Calculations on Mo(CO)6 adsorbed on a full inhibitor layer of thiophene (bound by thiophene → C4H3S* + ½ H2; 3.9 per nm²) on clean (100)-oriented TiN surface (1.78 nm² surface unit cell, gas-phase pressure of 10 Pa) with transition-state theory on r²SCAN+rVV10 (remark: not checked against measurements; its electronic state is in doubt; with estimated vibrations) yield a log10 of the equilibrium fractional coverage by the intact molecule at 250 °C, ignoring reactions of -7.4.

Calculations on bis(1-dimethylamino-2-propoxo)nickel adsorbed on a full inhibitor layer of (dimethylamino)trimethylsilane (bound by SiMe3(NMe2) + H* → SiC3H9* + C2H7N; 2.8 per nm²), less one molecule per cell, on non-crystalline SiO2 with 4.1 surface OH groups per square nanometer (1.45 nm² surface unit cell, gas-phase pressure of 10 Pa) with transition-state theory on r²SCAN+rVV10 (remark: not checked against measurements; one patch of a glass that a learned potential made; the slab has a lower form; with estimated vibrations) yield a log10 of the equilibrium fractional coverage by the intact molecule at 250 °C, ignoring reactions of -6.9.

Calculations on tetraisopropoxohafnium adsorbed on a full inhibitor layer of (dimethylamino)trimethylsilane (bound by SiMe3(NMe2) + H* → SiC3H9* + C2H7N; 2.5 per nm²) on amorphous HfO2 with 6.7 OH per nm² (1.19 nm² cell, gas at 10 Pa) with transition-state theory on optB88-vdW//r²SCAN+rVV10 (remark: not checked against measurements; crowded by its periodic images; one patch of a glass that a learned potential made; with estimated vibrations) yield a log10 of the equilibrium fractional coverage by the intact molecule at 250 °C, ignoring reactions of -2.9.

Calculations on H2 adsorbed on a full inhibitor layer of benzenethiol (bound by PhSH → C6H5S* + ½ H2; 2.0 per nm²) on clean W(110) surface (1.48 nm² surface unit cell, gas-phase pressure of 10 Pa) with transition-state theory on rev-vdW-DF2//r²SCAN+rVV10 (remark: r2SCAN+rVV10 missed its lab check on layers' densities and losses) yield a log10 of the equilibrium fractional coverage by the intact molecule at 250 °C, ignoring reactions of -7.4.

With transition-state theory on rev-vdW-DF2//r²SCAN+rVV10, we obtain for MoCl5 adsorbed on a full inhibitor layer of aniline (bound by aniline → C6H6N* + ½ H2; 3.7 per nm²), less one molecule per cell, on clean Cu(110) surface (1.08 nm² surface unit cell, gas-phase pressure of 10 Pa) (remark: not checked against measurements; with estimated vibrations) a log10 of the equilibrium fractional coverage by the intact molecule at 400 °C, ignoring reactions of 0.0.

Calculations on HfCl4 adsorbed on a full inhibitor layer of 1,2-ethanedithiol (bound by ethanedithiol → C2H5S2* + ½ H2; 3.2 per nm²), less one molecule per cell, on clean Ru(0001) surface (1.57 nm² surface unit cell, gas-phase pressure of 10 Pa) with transition-state theory on optB88-vdW//r²SCAN+rVV10 (remark: not checked against measurements; with estimated vibrations) yield a log10 of the equilibrium fractional coverage by the intact molecule at 250 °C, ignoring reactions of 0.0.